Calculated properties

r2SCAN+rVV10 gives Ti_2 on TiN(111) whose next N layer is fully replaced by O (most favorable adsorption geometry found, cluster unreacted with the surface) (remark: this method missed its lab check; an idealized termination) an energy gain per atom on clustering of isolated adatoms (positive if clustering is favourable) of -0.48 eV, an energy required to detach a single atom from the cluster onto the bare surface as an isolated adatom of -0.96 eV, a formation energy per atom with respect to bulk metal of 0.10 eV and a per-atom atomization energy of the supported cluster, to free atoms and the bare surface of 4.77 eV.